r2SCAN+rVV10 run on NiIn₂Se₄ (P1, #1), evaluated at temperature T = 600 K finished: frequency at which the normalised accumulated lattice thermal conductivity for 100 nm crystallites reaches 50% = 37 cm⁻¹, frequency at which the normalised accumulated lattice thermal conductivity for 100 nm crystallites reaches 90% = 71 cm⁻¹
r2SCAN meta-GGA run on trirutile-type lithium hexafluorotitanate, evaluated at temperature T = 300 K finished: frequency at which the normalised accumulated lattice thermal conductivity for 100 nm crystallites reaches 50% = 93 cm⁻¹, frequency at which the normalised accumulated lattice thermal conductivity for 100 nm crystallites reaches 90% = 291 cm⁻¹
r2SCAN meta-GGA run on ordered BeSnAs₀.₅P₁.₅ (C2, #5), evaluated at temperature T = 600 K finished: frequency at which the normalised accumulated lattice thermal conductivity for 100 nm crystallites reaches 50% = 68 cm⁻¹, frequency at which the normalised accumulated lattice thermal conductivity for 100 nm crystallites reaches 90% = 148 cm⁻¹
r2SCAN meta-GGA run on theta-aluminum(III) oxide, evaluated at temperature T = 300 K finished: frequency at which the normalised accumulated lattice thermal conductivity for 100 nm crystallites reaches 50% = 218 cm⁻¹, frequency at which the normalised accumulated lattice thermal conductivity for 100 nm crystallites reaches 90% = 416 cm⁻¹
r2SCAN meta-GGA run on CaMg2AsP (P3m1), at 600 K finished: frequency at which the normalised accumulated lattice thermal conductivity for 100 nm crystallites reaches 50% = 90 cm⁻¹, frequency at which the normalised accumulated lattice thermal conductivity for 100 nm crystallites reaches 90% = 180 cm⁻¹
r2SCAN+U run on AgMnF₆ (P1̄, #2), evaluated at temperature T = 300 K finished: frequency at which the normalised accumulated lattice thermal conductivity for 100 nm crystallites reaches 50% = 55 cm⁻¹, frequency at which the normalised accumulated lattice thermal conductivity for 100 nm crystallites reaches 90% = 336 cm⁻¹
r2SCAN meta-GGA run on La₃ZnAlS₇ (P6₃, #173), evaluated at temperature T = 600 K finished: frequency at which the normalised accumulated lattice thermal conductivity for 100 nm crystallites reaches 50% = 45 cm⁻¹, frequency at which the normalised accumulated lattice thermal conductivity for 100 nm crystallites reaches 90% = 113 cm⁻¹
r2SCAN meta-GGA run on Zr₂FeNiSb₂ (I4̄2d, #122), evaluated at temperature T = 300 K finished: frequency at which the normalised accumulated lattice thermal conductivity for 100 nm crystallites reaches 50% = 110 cm⁻¹, frequency at which the normalised accumulated lattice thermal conductivity for 100 nm crystallites reaches 90% = 175 cm⁻¹
r2SCAN+U run on CrSbO4 (Cmmm), at 600 K finished: frequency at which the normalised accumulated lattice thermal conductivity for 100 nm crystallites reaches 50% = 150 cm⁻¹, frequency at which the normalised accumulated lattice thermal conductivity for 100 nm crystallites reaches 90% = 335 cm⁻¹
r2SCAN meta-GGA run on NaBa3RuO6 (R-3c), at 600 K finished: frequency at which the normalised accumulated lattice thermal conductivity for 100 nm crystallites reaches 50% = 56 cm⁻¹, frequency at which the normalised accumulated lattice thermal conductivity for 100 nm crystallites reaches 90% = 169 cm⁻¹
r2SCAN meta-GGA run on SrScO(BO₃) (Pnma, #62), evaluated at temperature T = 600 K finished: frequency at which the normalised accumulated lattice thermal conductivity for 100 nm crystallites reaches 50% = 86 cm⁻¹, frequency at which the normalised accumulated lattice thermal conductivity for 100 nm crystallites reaches 90% = 254 cm⁻¹
r2SCAN+rVV10 run on gadolinium sesquichloride (C2/m, #12), evaluated at temperature T = 600 K finished: frequency at which the normalised accumulated lattice thermal conductivity for 100 nm crystallites reaches 50% = 50 cm⁻¹, frequency at which the normalised accumulated lattice thermal conductivity for 100 nm crystallites reaches 90% = 93 cm⁻¹
r2SCAN+rVV10 run on K₂SnAs₂S₆ (P3̄, #147), evaluated at temperature T = 300 K finished: frequency at which the normalised accumulated lattice thermal conductivity for 100 nm crystallites reaches 50% = 46 cm⁻¹, frequency at which the normalised accumulated lattice thermal conductivity for 100 nm crystallites reaches 90% = 123 cm⁻¹
r2SCAN meta-GGA run on Bi₁₂NbO₂₀ (I23, #197), evaluated at temperature T = 300 K finished: frequency at which the normalised accumulated lattice thermal conductivity for 100 nm crystallites reaches 50% = 28 cm⁻¹, frequency at which the normalised accumulated lattice thermal conductivity for 100 nm crystallites reaches 90% = 179 cm⁻¹
r2SCAN+U run on Ca₂VO₃ (Immm, #71), evaluated at temperature T = 300 K finished: frequency at which the normalised accumulated lattice thermal conductivity for 100 nm crystallites reaches 50% = 157 cm⁻¹, frequency at which the normalised accumulated lattice thermal conductivity for 100 nm crystallites reaches 90% = 291 cm⁻¹
r2SCAN+rVV10 run on Sr₂MgBiSb (Cmc2₁, #36), evaluated at temperature T = 600 K finished: frequency at which the normalised accumulated lattice thermal conductivity for 100 nm crystallites reaches 50% = 38 cm⁻¹, frequency at which the normalised accumulated lattice thermal conductivity for 100 nm crystallites reaches 90% = 86 cm⁻¹
r2SCAN+rVV10 run on digallium pentatelluride (Cmc2₁, #36), evaluated at temperature T = 600 K finished: frequency at which the normalised accumulated lattice thermal conductivity for 100 nm crystallites reaches 50% = 38 cm⁻¹, frequency at which the normalised accumulated lattice thermal conductivity for 100 nm crystallites reaches 90% = 91 cm⁻¹
r2SCAN+U run on BiMnIrO₆ (P4₂nm, #102), evaluated at temperature T = 600 K finished: frequency at which the normalised accumulated lattice thermal conductivity for 100 nm crystallites reaches 50% = 73 cm⁻¹, frequency at which the normalised accumulated lattice thermal conductivity for 100 nm crystallites reaches 90% = 287 cm⁻¹
r2SCAN+rVV10 run on Hg2Cd2ZnTe5 (I-4m2), at 300 K finished: frequency at which the normalised accumulated lattice thermal conductivity for 100 nm crystallites reaches 50% = 47 cm⁻¹, frequency at which the normalised accumulated lattice thermal conductivity for 100 nm crystallites reaches 90% = 83 cm⁻¹
r2SCAN meta-GGA run on PdSnF₆ (P3̄1c, #163), evaluated at temperature T = 600 K finished: frequency at which the normalised accumulated lattice thermal conductivity for 100 nm crystallites reaches 50% = 52 cm⁻¹, frequency at which the normalised accumulated lattice thermal conductivity for 100 nm crystallites reaches 90% = 141 cm⁻¹
r2SCAN+rVV10 run on CdZn₂Se₃ (Cc, #9), evaluated at temperature T = 300 K finished: frequency at which the normalised accumulated lattice thermal conductivity for 100 nm crystallites reaches 50% = 42 cm⁻¹, frequency at which the normalised accumulated lattice thermal conductivity for 100 nm crystallites reaches 90% = 111 cm⁻¹
r2SCAN+rVV10 run on LiSrBi (Pnma, #62), evaluated at temperature T = 300 K finished: frequency at which the normalised accumulated lattice thermal conductivity for 100 nm crystallites reaches 50% = 51 cm⁻¹, frequency at which the normalised accumulated lattice thermal conductivity for 100 nm crystallites reaches 90% = 78 cm⁻¹
r2SCAN+rVV10 run on Sr₂CaS₃ (P3̄m1, #164), evaluated at temperature T = 600 K finished: frequency at which the normalised accumulated lattice thermal conductivity for 100 nm crystallites reaches 50% = 86 cm⁻¹, frequency at which the normalised accumulated lattice thermal conductivity for 100 nm crystallites reaches 90% = 179 cm⁻¹
r2SCAN meta-GGA run on ZnAlCr₄S₈ (F4̄3m, #216), evaluated at temperature T = 600 K finished: frequency at which the normalised accumulated lattice thermal conductivity for 100 nm crystallites reaches 50% = 75 cm⁻¹, frequency at which the normalised accumulated lattice thermal conductivity for 100 nm crystallites reaches 90% = 196 cm⁻¹